With transition-state theory on RPBE//r²SCAN+rVV10, we obtain for the etch step (*N)2(*NH)SiF + HF(g) + HF(g) → (*N)2SiF2 + *NH2 + HF(g) (HF breaking the Si-N back bond (to *NH), with a second HF as the proton's relay) on amorphous Si3N4 with 4.3 NH2 and 4.3 NH per nm² (at the Si that starts bonded to F at 1.61, N at 1.70, N at 1.78 and N at 1.82 Å, whose 1.70 Å bond breaks, 1.16 nm² cell) (remark: r2SCAN+rVV10 missed its lab check on barriers; a higher saddle may lie on the way; a proton is already shared or passed in the adsorbed state; its edge-sharing tetrahedra may be unusually reactive; one patch of a glass that a learned potential made; one site of one small amorphous model; the path runs on past a lower adduct; the products lie above the transition state; the saddle covers only a later part of the step; the surface is metastable, as it has a lower form) a decadic logarithm of the barrier-crossing rate constant in s⁻¹ from the adsorbed state at 25 °C of -30.3, a decadic logarithm of the barrier-crossing rate constant in s⁻¹ from the adsorbed state at 250 °C of -11.6 and a decadic logarithm of the barrier-crossing rate constant in s⁻¹ from the adsorbed state at 600 °C of -1.6.
Calculations on the etch step (*NH)2(*O)Si(OH) + HF(g) + HF(g) → (*NH)(*O)SiF(OH) + *NH2 + HF(g) (HF breaking the Si-N back bond, with a second HF as the proton's relay) on amorphous Si2N2O with 1.7 NH2, 3.4 OH and 3.4 NH per nm² (at the Si that starts bonded to O at 1.62, O at 1.66, N at 1.70 and N at 1.73 Å, whose 1.73 Å bond breaks, 1.18 nm² cell) with transition-state theory on HSE06-D3(BJ)//r²SCAN+rVV10 (remark: r2SCAN+rVV10 missed its lab check on barriers; a higher saddle may lie on the way; its edge-sharing tetrahedra may be unusually reactive; one patch of a glass that a learned potential made; one site of one small amorphous model; the surface is metastable, as it has a lower form) yield a decadic logarithm of the barrier-crossing rate constant in s⁻¹ from the adsorbed state at 25 °C of -3.8, a decadic logarithm of the barrier-crossing rate constant in s⁻¹ from the adsorbed state at 250 °C of 3.4 and a decadic logarithm of the barrier-crossing rate constant in s⁻¹ from the adsorbed state at 600 °C of 7.2.
With transition-state theory on HSE06-D3(BJ)//r²SCAN+rVV10 with a ωB97M-V cluster correction, we obtain for the reaction O-H* + WF6 → O-WF5* + HF (first ligand exchange) on Si0.5Ge0.5(100) bearing OH at every dimer Si and H at every dimer Ge, on alternate sides of the dimer row (1.22 nm² supercell) (remark: r2SCAN+rVV10 missed its lab check on barriers; one random arrangement of the alloy) a log k (base 10, s⁻¹) referenced to the adsorbed state, T = 300 °C of 7.3 and a log k (base 10, s⁻¹) referenced to the adsorbed state, T = 400 °C of 8.2.
With transition-state theory on RPBE//r²SCAN+rVV10, we obtain for the reaction CH3* + H* → CH4(g) (recombinative desorption) at two bonded surface atoms (Al-CH3 and As-H) on otherwise clean GaAs(110) (1.35 nm² cell) (remark: r2SCAN+rVV10 missed its lab check on barriers; a higher saddle may lie on the way) a decadic logarithm of the kinetic constant for passing over the barrier, k in s⁻¹, at 400 °C of 3.0, a decadic logarithm of the kinetic constant for passing over the barrier, k in s⁻¹, at 550 °C of 4.9 and a decadic logarithm of the kinetic constant for passing over the barrier, k in s⁻¹, at 700 °C of 6.1.
With transition-state theory on r²SCAN+rVV10, we obtain for the etch step (*O)3Si(OCH3) + HF(g) + H2O(g) → (*O)2SiF(OCH3) + *OH + H2O(g) (HF breaking the Si-O back bond, with H2O as the proton's relay) on α-cristobalite SiO2(101) surface with 4.9 OCH3 groups per nm² (cell area 1.63 nm²) (remark: this method missed its lab check on barriers; the products lie above the transition state) a decadic logarithm of the barrier-crossing rate constant in s⁻¹ from the adsorbed state at 25 °C of -9.7, a decadic logarithm of the barrier-crossing rate constant in s⁻¹ from the adsorbed state at 250 °C of -0.7 and a decadic logarithm of the barrier-crossing rate constant in s⁻¹ from the adsorbed state at 600 °C of 4.0.
With transition-state theory on r²SCAN+rVV10, we obtain for the reaction O-H* + MgCp2 → O-Mg(C5H5)* + CpH (first ligand exchange) on hydroxylated wurtzite-structure ZnO(10-10) slab with 3.0 on-top OH, 3.0 bridging OH and 3.0 H2O per nm² (1.34 nm² supercell) (remark: this method missed its lab check on barriers; a higher saddle may lie on the way; other bonds change too) a log k (base 10, s⁻¹) referenced to the adsorbed state, T = 100 °C of 8.0, a log k (base 10, s⁻¹) referenced to the adsorbed state, T = 200 °C of 9.1, a log k (base 10, s⁻¹) referenced to the adsorbed state, T = 300 °C of 9.8 and a log k (base 10, s⁻¹) referenced to the adsorbed state, T = 400 °C of 10.3.
With transition-state theory on HSE06-D3(BJ)//r²SCAN+rVV10 with a ωB97M-V cluster correction, we obtain for the etch step (*Ge)GeCl3 + HF(g) + H2O(g) → *GeH + GeCl3F(g) + H2O(g) (HF breaking the last Ge-Ge back bond, with H2O as the proton's relay) on Ge(111) surface with each topmost Ge atom bonded to one H atom (cell area 1.25 nm²) (remark: r2SCAN+rVV10 missed its lab check on barriers) a decadic logarithm of the barrier-crossing rate constant in s⁻¹ from the adsorbed state at 25 °C of -32.1, a decadic logarithm of the barrier-crossing rate constant in s⁻¹ from the adsorbed state at 250 °C of -13.4 and a decadic logarithm of the barrier-crossing rate constant in s⁻¹ from the adsorbed state at 600 °C of -3.4.
Calculations on the reaction PCl3(g) → PCl2* + Cl* (dissociative adsorption) at neighbouring atoms of two dimers in one row (bare Si and bare Si) on otherwise H-passivated Si(001)-2×1 surface (2.36 nm² supercell) with transition-state theory on ωB97M-V//r²SCAN+rVV10 (remark: r2SCAN+rVV10 missed its lab check on barriers) yield a log k (base 10, s⁻¹) referenced to the adsorbed state, T = 400 °C of 11.8, a log k (base 10, s⁻¹) referenced to the adsorbed state, T = 600 °C of 12.0, a log k (base 10, s⁻¹) referenced to the adsorbed state, T = 800 °C of 12.1 and a log k (base 10, s⁻¹) referenced to the adsorbed state, T = 1000 °C of 12.2.
With transition-state theory on ωB97M-V//r²SCAN+rVV10, we obtain for the ligand transfer O* + COF2 → O-COF* + F*, which hands F to a top In atom (originally bonded to 5 O) on bare bixbyite In2O3(111) (1.78 nm² cell) (remark: not checked against measurements; a barrierless path may exist; a higher saddle may lie on the way; the saddle covers only a later part of the step) a common logarithm of the elementary-step rate constant in s⁻¹ at 150 °C, referenced to the adsorbed state of 11.6, a common logarithm of the elementary-step rate constant in s⁻¹ at 250 °C, referenced to the adsorbed state of 11.9 and a common logarithm of the elementary-step rate constant in s⁻¹ at 350 °C, referenced to the adsorbed state of 12.0.
Calculations on the etch step *Ru + *Br → RuBr(g) (the Ru is an adatom, and takes Br from the terrace) on Ru(10-10) with 1.1 Br per nm² on its terrace (0.92 nm² cell) with transition-state theory on rev-vdW-DF2//r²SCAN+rVV10 (remark: not checked against measurements; another form of the site takes a further ligand with no barrier; its electronic state is in doubt; r2SCAN+rVV10's magnetism here may be an artefact; the products lie above the transition state) yield a decimal logarithm of the rate constant for surmounting the barrier (s⁻¹) at T = 25 °C of 5.5, a decimal logarithm of the rate constant for surmounting the barrier (s⁻¹) at T = 250 °C of 8.5 and a decimal logarithm of the rate constant for surmounting the barrier (s⁻¹) at T = 600 °C of 10.1.
With transition-state theory on RPBE//r²SCAN+rVV10, we obtain for the reaction Cl* + H* → HCl(g) (recombinative desorption) at neighbouring atoms of two dimers in one row (Si-Cl and Si-H) on Si0.25Ge0.75(001) 2×1 surface with spectator H adatoms away from the reaction site (2.51 nm² supercell) (remark: r2SCAN+rVV10 missed its lab check on barriers; a lower path may exist; one random arrangement of the alloy; the products lie above the transition state) a decadic logarithm of the kinetic constant for passing over the barrier, k in s⁻¹, at 300 °C of -9.6, a decadic logarithm of the kinetic constant for passing over the barrier, k in s⁻¹, at 400 °C of -6.1 and a decadic logarithm of the kinetic constant for passing over the barrier, k in s⁻¹, at 500 °C of -3.5.
Calculations on the ligand transfer O* + BBr3 → O-BBr2* + Br*, which hands Br to a top Hf atom (originally bonded to 6 O) on clean monoclinic HfO2(-111) surface (1.31 nm² supercell) with transition-state theory on RPBE//r²SCAN+rVV10 (remark: not checked against measurements; a higher saddle may lie on the way; the saddle covers only a later part of the step) yield a common logarithm of the elementary-step rate constant in s⁻¹ at 150 °C, referenced to the adsorbed state of 9.6, a common logarithm of the elementary-step rate constant in s⁻¹ at 250 °C, referenced to the adsorbed state of 10.2 and a common logarithm of the elementary-step rate constant in s⁻¹ at 350 °C, referenced to the adsorbed state of 10.6.
Calculations on the ligand transfer F* + Zn(C2H5)2 → C2H5* + ZnF(C2H5), which hands C2H5 to the added Zr atom (originally bonded to 6 F) on β-ZrF4(100) with one added ZrF4 unit (1.54 nm² cell) with transition-state theory on HSE06-D3(BJ)//r²SCAN+rVV10 (remark: r2SCAN+rVV10 missed its lab check on barriers; a lower path may exist; the products lie above the transition state) yield a common logarithm of the elementary-step rate constant in s⁻¹ at 150 °C, referenced to the adsorbed state of 8.7, a common logarithm of the elementary-step rate constant in s⁻¹ at 250 °C, referenced to the adsorbed state of 9.4 and a common logarithm of the elementary-step rate constant in s⁻¹ at 350 °C, referenced to the adsorbed state of 9.9.
Calculations on the reaction O-H* + SnMe4 → O-SnMe3* + CH4 (first ligand exchange) on α-Al2O3(0001) bearing 15.3 bridging OH per nm² (hydroxylated) (cell area 1.37 nm²) with transition-state theory on r²SCAN+rVV10 (remark: this method missed its lab check on barriers) yield a decadic logarithm of the unimolecular rate constant (s⁻¹) for reaction of the adsorbed complex at 100 °C of -9.7, a decadic logarithm of the unimolecular rate constant (s⁻¹) for reaction of the adsorbed complex at 200 °C of -5.0, a decadic logarithm of the unimolecular rate constant (s⁻¹) for reaction of the adsorbed complex at 300 °C of -1.9 and a decadic logarithm of the unimolecular rate constant (s⁻¹) for reaction of the adsorbed complex at 400 °C of 0.2.
Calculations on the reaction SH* → S* + H* (decomposition of an adsorbed fragment; the group's H moves to a surface As atom that is three or more bonds from its site, and its S atom bonds to a surface In atom that is two bonds from its site) at two bonded surface atoms (In-SH and As-H) on otherwise bare InAs(110) (1.57 nm² supercell) with transition-state theory on r²SCAN+rVV10 (remark: this method missed its lab check on barriers) yield a decadic logarithm of the kinetic constant for passing over the barrier, k in s⁻¹, at 400 °C of 4.8, a decadic logarithm of the kinetic constant for passing over the barrier, k in s⁻¹, at 550 °C of 6.0 and a decadic logarithm of the kinetic constant for passing over the barrier, k in s⁻¹, at 700 °C of 6.8.
With transition-state theory on r²SCAN+rVV10, we obtain for the reaction O-H* + Si2Cl6 → O-Si(SiCl3)Cl2* + HCl (first ligand exchange; SiCl3 = trichlorosilyl) on amorphous InGaZnO4 with 6.9 OH per nm² (1.16 nm² cell) (remark: this method missed its lab check on barriers; a barrierless path may exist; a higher saddle may lie on the way; a lower path may exist; a more strongly bound state lies off this path; one patch of a glass that a learned potential made) a log k (base 10, s⁻¹) referenced to the adsorbed state, T = 100 °C of 2.1, a log k (base 10, s⁻¹) referenced to the adsorbed state, T = 200 °C of 4.4, a log k (base 10, s⁻¹) referenced to the adsorbed state, T = 300 °C of 5.9 and a log k (base 10, s⁻¹) referenced to the adsorbed state, T = 400 °C of 7.0.